Calculated properties

At the r²SCAN-D4 on a saddle from the learned potential OrbMol-v2 level, the vapor-phase conversion of CrO<sub>2</sub>Cl<sub>2</sub> and AlH(CH<sub>3</sub>)<sub>2</sub> into CrH(O)<sub>2</sub>Cl and Al(CH<sub>3</sub>)<sub>2</sub>Cl by exchange of ligands (remark: not checked against measurements; DFT didn't confirm this saddle) shows a transition-state energy without ZPE or thermal corrections vs. the free reactants (singlet route, step 2 of 2) of -97.6 kJ mol⁻¹.
According to r²SCAN-D4 on a saddle from the learned potential OrbMol-v2, the gas-phase insertion Pt(CH3)3Cp + SiCl2 → Pt(SiCl2CH3)(CH3)2Cp (remark: not checked against measurements; DFT didn't confirm this saddle) has a relative electronic energy ΔE of the singlet TS (separated reactants as zero) of 40.9 kJ mol⁻¹.
According to r²SCAN-D4 on a saddle from the learned potential OrbMol-v2, the homogeneous gas-phase protolytic reaction between RhHCl<sub>2</sub> and H<sub>2</sub> producing RhH<sub>2</sub>Cl and HCl (remark: not checked against measurements; DFT didn't confirm this saddle) has a relative electronic energy of the TS, triplet path, referenced to infinitely separated reactants of 64.5 kJ mol⁻¹.
According to PW6B95-D3(BJ) on a saddle from the learned potential OrbMol-v2, the gas-phase oxygen atom transfer (OAT) reaction of Co(CO)₂(NO) with N₂O forming CoO(CO)₂(NO) and N₂ (remark: not checked against measurements; DFT didn't confirm this saddle; spin-contaminated; a far lower saddle may exist) has a transition-state energy without ZPE or thermal corrections vs. the free reactants (singlet route, step 1 of 2) of 179.6 kJ mol⁻¹.
According to PBE0-D3(BJ) on a saddle from the learned potential OrbMol-v2, the gas-phase oxidative addition NbHCp2 + SiH2Cl2 → NbH(SiH2Cl)Cp2Cl (remark: not checked against measurements; DFT didn't confirm this saddle) has a relative electronic energy of the TS, triplet path, referenced to infinitely separated reactants of 119.7 kJ mol⁻¹.
At the PBE0-D3(BJ) on a saddle from the learned potential OrbMol-v2 level, the gas-phase reaction Ru(C2H5)Cp(CO)2 + SiF(OH)(OSiH3)2 → Ru(OSiF(OSiH3)2)Cp(CO)2 + C2H6 (second reactant: a molecular model of a silanol beside a fluoride; surface modeled: silica) (remark: not checked against measurements; DFT didn't confirm this saddle) shows a transition-state energy without ZPE or thermal corrections vs. the free reactants (singlet route, step 2 of 2) of 115.9 kJ mol⁻¹.
At the r²SCAN-D4 on a saddle from the learned potential OrbMol-v2 level, the gas-phase oxidative addition RuCl4 + HCl → RuHCl5 (remark: not checked against measurements; DFT didn't confirm this saddle; a ground state's spin is unsure) shows a relative electronic energy of the TS, triplet path, referenced to infinitely separated reactants of 130.3 kJ mol⁻¹.
According to PW6B95-D3(BJ) on a saddle from the learned potential OrbMol-v2, the gas-phase abstraction reaction of F atoms with SiH<sub>2</sub>Cl<sub>2</sub> to give SiHCl<sub>2</sub> and HF (remark: not checked against measurements; DFT didn't confirm this saddle) has an E<sub>elec</sub>(TS) − E<sub>elec</sub>(separated reactants) on the doublet surface of -4.8 kJ mol⁻¹.